DFT results

Within HSE, a vacant Ge site near the boundary between HfO2 and a Ge(001) substrate (0.5 Å into the Ge from interface 1, the upper (001) face of Ge against HfO2, at a site bonded to 2 Ge + 2 O) (remark: one site in one model; one charge is only metastable; includes a wider rearrangement of the stack; not converged with the cell's size; this method missed its lab check; includes rebonding) is found to have a vertical (Franck–Condon) transition level from charge state -3 to -2, above E_V of Ge of 0.64 eV, a relaxation energy after the vertical transition from charge -3 to -2 of 0.21 eV and a ΔQ (-2/-3) of 10.7 amu^½ Å.

Within HSE, an O vacancy near the interface of GeO2 on Ge(001) (0.4 Å into the amorphous GeO2 from interface 1, at a site bonded to 2 Ge) (remark: one site in one model; one charge is only metastable; this method missed its lab check; includes rebonding) is found to have a vertical (Franck–Condon) transition level from charge state +1 to 0, above E_V of Ge of 0.57 eV, a relaxation energy after the vertical transition from charge +1 to 0 of 0.99 eV and a ΔQ (+1/0) of 21.6 amu^½ Å.